compound, symmetry, case, functional, remark, result
clean AlN(10-10), -, "surface Al atom (bonded to 3 N, and to C of the adsorbate; 0.1 Å above the adsorbate-free surface's top heavy atom; one of 2 alike) beside reacted InMe3 (split into CH3In (on N) and 2 × CH3 (on Al)), coverage 1.08 × 10¹⁴ cm⁻²", r2SCAN ΔSCF on r2SCAN+rVV10 geometries, "its lab check passed, but had no case like this; other products may be lower", "Al 2p3/2 CLS relative to the substrate component 0.01 eV; Al 2p3/2 XPS shift due to initial-state effects, measured from the substrate's own peak -0.07 eV; ΔBE_final(Al 2p3/2) vs. substrate peak 0.08 eV"
gas-phase cleavage of the parent ion GeCl2Br⁺ into the fragment ion GeCl2⁺ and atomic Br, -, -, ωB97M-V//ωB97X-D3(BJ), not checked against measurements, ΔE_diss(0 K) 3.03 eV
gaseous RhCl(OH), -, name: chloro(hydroxo)rhodium, ωB97X-D3(BJ), -, Rh Hirshfeld charge 0.49 e; Cl Hirshfeld charge -0.28 e; charge on the hydroxy group from Hirshfeld population analysis -0.21 e; unpaired spin population on rhodium from Hirshfeld analysis 2.37; unpaired spin population on chlorine from Hirshfeld analysis 0.27; unpaired spin population on the hydroxyl ligand from Hirshfeld analysis 0.36
Rh (rhodium metal), No. 225, "freestanding (100) thin film (t = 0.19 nm), number of atomic layers N = 1", r2SCAN meta-GGA, "not checked against measurements; magnetic here, unlike the bulk, perhaps spuriously", formation energy per atom relative to the parent bulk crystal at 0 K 2.364 eV atom⁻¹; (E − E_bulk)/A at 0 K (A the nominal surface area) 2.62 J m⁻²
Ge in place of one Co atom 4.1 Å below the Al/Co-terminated CoAl(110) surface, -, -, BEEF-vdW on rescaled rev-vdW-DF2 geometries, the same calculation in rev-vdW-DF2 missed its lab check on pure metals, substitution energy of Ge for Co relative to solid Ge and ferromagnetic bulk Co 2.74 eV
YAG (YAG), No. 230, "Zr substituting for Al, site 16a, first coordination shell 6 × O, average site–O distance 1.92 Å", DD-RSH-CAM, a lower state may be missing; a further charge may be stable; this method missed its lab check, "maximum stable charge state, q_max 1 e"
"In-Ga-Zn oxide (amorphous, 4:1:1 metal atomic ratio)", -, "O atom (neighbours In at 2.03 Å (which has 4 O), In at 2.14 Å (4 O), In at 2.17 Å (6 O); 2.0 Å from the defect) at an O vacancy (charge +2; the missing O was bonded to 4 In; nearest metals In at 2.2 Å, In at 2.2 Å, In at 2.7 Å, In at 3.4 Å and In at 3.7 Å), smeared by 1 eV, energy axis anchored to the peak position measured for ZnO", r2SCAN with a full core hole, such values missed their lab check; a learned potential made the glass; includes a lasting rearrangement of the glass, "O K-edge XANES onset energy at σ = 0.25 Mb 531.11 eV; centre of gravity of the oxygen K-edge X-ray absorption spectrum over 528–548 eV 538.00 eV; E_peak (O K-edge XAS, peak 1 of 2) 533.0 eV; O K-edge absorption peak energy (2nd of 2 peaks) 540.4 eV"
reaction Mo((CH3)3CN)2(N(CH3)2)2(NH3)* → Mo((CH3)3CN)2(HN(CH3)2)(N(CH3)2)(NH2)* on Mo/N-terminated β-Mo2N(001), -, -, harmonic transition-state theory on rev-vdW-DF2, "this method missed its lab check on barriers; the program warned about an electronic state; only an estimate, as no saddle converged; further bonds break past the saddle", "log10 of the forward rate constant in s⁻¹ at 200 °C 2.1; log10 of the forward rate constant in s⁻¹ at 300 °C 4.0; log10 of the forward rate constant in s⁻¹ at 400 °C 5.3; log10(k_−1/s⁻¹), reverse step, T = 300 °C 3.7"
reaction HCO* → CH* + O* on Ir(111) precovered with 5.8 CH per nm², -, 1.03 nm² of surface per periodic cell, harmonic transition-state theory on rev-vdW-DF2, "this method missed its lab check on clean surfaces' barriers; the barrier may be too high, as the path starts above the reactants' lowest state", log10 of the forward rate constant in s⁻¹ at 200 °C -6.3; log10 of the forward rate constant in s⁻¹ at 300 °C -2.9; log10 of the forward rate constant in s⁻¹ at 400 °C -0.5; base-10 logarithm of the per-site reverse rate constant in s⁻¹ at 300 °C and unit coverages -0.4
F⁺ + Co + 2e⁻ channel in the electron ionization of gas-phase CoF, -, -, CCSD(T)//ωB97X-D3(BJ), not checked against measurements; a ground state's spin is unsure, 0 K thermochemical limit for the reaction 22.15 eV
surface reaction CHCO(ads) + O(ads) → CCO(ads) + OH(ads) on Cu(111), -, -, harmonic transition-state theory on optB88-vdW//rev-vdW-DF2, the same calculation in rev-vdW-DF2 missed its lab check on barriers, "log10 of the forward rate constant in s⁻¹ at 200 °C, per site at unit coverages 7.9; log10 of the forward rate constant in s⁻¹ at 300 °C, per site at unit coverages 8.7; log10 of the forward rate constant in s⁻¹ at 400 °C, per site at unit coverages 9.4; base-10 logarithm of the per-site reverse rate constant in s⁻¹ at 300 °C and unit coverages 4.1"
reaction Ru(chd)* → Ru(cyclo[CH2CHCHCHCHCH])* + H* on Al-terminated RuAl(100), -, "chd: 1,3-cyclohexadiene", optB88-vdW//rev-vdW-DF2, this method puts whole depositions too far uphill, "surface reaction energy ΔE, each adsorbate in its own cell 0.20 eV"
2H-tungsten disulfide, No. 194, Zn substituting for W, HSE06 hybrid DFT, a lower state may be missing, lowest stable net charge -2 e
solid Ga(C4H11N)(Me)Cl2 (C4H11N has SMILES CC(C)(C)N), -, "molecular crystal, space group P212121, 4 formula units per primitive cell, hypothetical packing copied from the Al analogue", rev-vdW-DF2, -, shortest intermolecular gallium–chlorine contact distance 3.97 angstrom
amorphous SiO2 with 4.1 OH/nm², -, "tetrakis(dimethylamido)zirconium adsorbed on a full inhibitor layer of acetic acid (bound by AcOH + OH* → C2H3O2* + H2O; 3.4 per nm²), supercell area 1.45 nm², p_gas = 10 Pa", transition-state theory on HSE06-D3(BJ)//r2SCAN+rVV10, not checked against measurements; one patch of a glass that a learned potential made; the slab has a lower form; with estimated vibrations, "lg θ_eq for molecular adsorption at 250 °C, with no reactions considered -9.5"
gaseous Ir(OMe), -, name: methoxoiridium, binary-encounter-Bethe (BEB) theory on Hartree-Fock orbitals with an ωB97M-V threshold, not checked against measurements; its ionization threshold is unsure; Hartree-Fock's electronic state may differ from DFT's, electron-impact ionisation rate coefficient for Maxwellian electrons at kT = 2 eV 5e-16 m³/s; electron-impact ionisation rate coefficient for Maxwellian electrons at kT = 3 eV 3.3e-15 m³/s; electron-impact ionisation rate coefficient for Maxwellian electrons at kT = 5 eV 1.8e-14 m³/s; electron-impact ionisation rate coefficient for Maxwellian electrons at kT = 10 eV 8.2e-14 m³/s
"Al_Si in CoSi(100) (Co/Si-terminated, site depth 3.0 Å)", -, -, BEEF-vdW on rescaled rev-vdW-DF2 geometries, the same calculation in rev-vdW-DF2 missed its lab check on pure metals; the clean slab may be magnetic, formation energy of substitutional Al on the Si site (referenced to the elemental solids) 0.05 eV
a-Si3N4 surface bearing 4.3 NH2 groups and 4.3 NH groups per nm², -, "full inhibitor layer of benzenethiol (bound by PhSH + NH2* → C6H5S* + NH3), 1.16 nm² periodic slab, molecular surface concentration 3.4 nm⁻²", HSE06-D3(BJ)//r2SCAN+rVV10, r2SCAN+rVV10 missed its lab check on layers' densities and losses; one patch of a glass that a learned potential made; the slab has a lower form; this layer may not form, mean ΔE_rxn per molecule -0.47 eV; re-adsorption reaction energy of the least strongly bound molecule -0.22 eV
gaseous dichlorodioxotungsten (WO2Cl2), -, "W atom (bonded to 2 O and 2 Cl), molecule in isolation", HSE06 ΔSCF on r2SCAN+rVV10 geometries, "its lab check passed, but lacked some of these elements; its calibration, in a metal, may not carry over; less sure for a transition metal in a compound", W 4f7/2 core-electron binding energy (CEBE) relative to vacuum after calibration to a single measured line 42.83 eV
single F-for-O substitution in an amorphous oxide with cation composition In:Ga:Zn = 5:1:6, -, "O site, original bond lengths Zn–O 2.02 Å, In–O 2.14 Å, Zn–O 2.24 Å, In–O 2.36 Å", HISS, a learned potential made the glass; not checked against measurements; one site in one model, "ΔE_rxn of O vacancy filling (½F2 reference, charge 0 → +1, E_F = E_C, negative when favored) -4.47 eV; ΔE_rxn of O vacancy filling (½F2 reference, charge +2 → +1, E_F = E_C, negative when favored) -4.97 eV"
transition state of the gas-phase reaction Hf(CH3O)(MeCp)2(CH3) + cyclo[OSiH2OSiH2] → Hf(OSiH2OSiH2CH3)(CH3O)(MeCp)2, -, singlet path; second reactant: a molecular model of a siloxane ring of two Si; surface modeled: silica, ωB97X-D3(BJ), -, absolute frequency of the imaginary mode 67 cm-1; overall charge on the first reactant's atoms by Hirshfeld (stockholder) partitioning 0.01 e
Br⁻ production by DEA to gas-phase HfOBr2 with HfOBr as the neutral fragment, -, -, PBE0-D3(BJ)//ωB97X-D3(BJ), not checked against measurements, 0 K thermochemical limit for the reaction 1.01 eV
atomic F adsorbed on Si-terminated tetragonal MoSi2(112) precovered with 16.9 Si per nm², -, 1.24 nm² cell, rev-vdW-DF2, the surface itself rearranges; the layer rearranges into a lower form than its reference; the layer has a lower arrangement that the search missed, "net atoms-in-molecules (AIM) charge of the adsorbate -0.86 e; work function change upon adsorption, ΔΦ 0.09 eV; largest harmonic frequency of the adsorbed species 617 cm-1"
alpha-Al2O3, R-3c, "interstitial Ru, net spin 0 μB at charge +2 and 1 μB at charge +1", r2SCAN meta-GGA, this method missed its lab check, (+2/+1) level relative to the valence band maximum 4.58 eV; (+2/+1) level's depth below the conduction band minimum 2.57 eV
amorphous InGaZnO4 cooled from the melt at 3 K/ps, -, "In atom (bonded to 5 O; 3.78 Å from the defect) at an O vacancy holding one H (charge -1; as H on metal; the missing O was bonded to 2 Ga and 1 Zn; nearest metals Zn at 1.4 Å, Ga at 1.4 Å, Ga at 2.0 Å, Zn at 3.4 Å and Zn at 3.7 Å)", LAK on r2SCAN geometries, "such values missed their lab check, which had only other elements; a learned potential made the glass; it may ionize in a larger cell; metals trap two of the electrons, and in HSE06 such forms are almost never as stable as charge +1", C_Q (e²qQ/h) of ¹¹⁵In -135 MHz
gaseous GeH2(NH2)2, -, name: diaminogermane, binary-encounter-Bethe (BEB) theory on Hartree-Fock orbitals with an ωB97M-V threshold, not checked against measurements, electron-impact ionisation rate coefficient for Maxwellian electrons at kT = 2 eV 3e-16 m³/s; electron-impact ionisation rate coefficient for Maxwellian electrons at kT = 3 eV 2.2e-15 m³/s; electron-impact ionisation rate coefficient for Maxwellian electrons at kT = 5 eV 1.4e-14 m³/s; electron-impact ionisation rate coefficient for Maxwellian electrons at kT = 10 eV 6.8e-14 m³/s
Ga on Al's site near the interface of amorphous Al2O3 on amorphous InGaZn4O7, -, "0.9 Å into the amorphous Al2O3 from interface 1, at a site bonded to 4 O", HSE06 hybrid DFT, one site in one model; shallow levels aren't counted, stable charge state q for any E_F in the a-InGaZn4O7 gap 0.00 e
"SiH2(NEt2)2 adsorbed on TiN(111), with a full layer of NH in the places of the next N", -, "molecular adsorbate, areal density 0.68 nm⁻²", rev-vdW-DF2, not checked against measurements; an idealized termination, "energy of adsorption, negative when adsorption is favorable -0.66 eV"
dissociation of adsorbed Al(CH2CHCH2)I2 into adsorbed Al(CH2CHCH2)I and I on the Al/Ni-terminated NiAl(110) surface, -, -, harmonic transition-state theory on optB88-vdW//rev-vdW-DF2, the same calculation in rev-vdW-DF2 missed its lab check on barriers; a bond is so stretched that an adsorbate may be little more than its pieces, log10 of the forward rate constant in s⁻¹ at 200 °C 10.8; log10 of the forward rate constant in s⁻¹ at 300 °C 11.0; log10 of the forward rate constant in s⁻¹ at 400 °C 11.2
(111) face of Si with one Si–H bond per top-layer atom, -, "ordered monolayer of the alkene C10H20 (Si-H* + R-CH=CH2 → Si-CH2CH2R*, R = octyl), grafting density 3.91 molecules/nm², 2 per simulation cell", BEEF-vdW on rev-vdW-DF2 geometries, this kind of calculation missed its lab check; such changes were mostly too negative, "work function shift ΔΦ on coating (vacuum-level step, excluding band bending) -0.74 eV"
MoAl12, Im-3, -, r2SCAN+rVV10//rev-vdW-DF2, -, enthalpy of formation at 298 K (harmonic approximation) -0.106 eV atom⁻¹
4H-silicon carbide, -, "B substituting for C next to an O interstitial, 4H polytype, charge +1, Cs symmetry, local vibrational mode: the 2nd highest of 4, an asymmetric Si-B-Si stretch", RPBE at r2SCAN's lattice, -, harmonic wavenumber ν̃ 1004 cm-1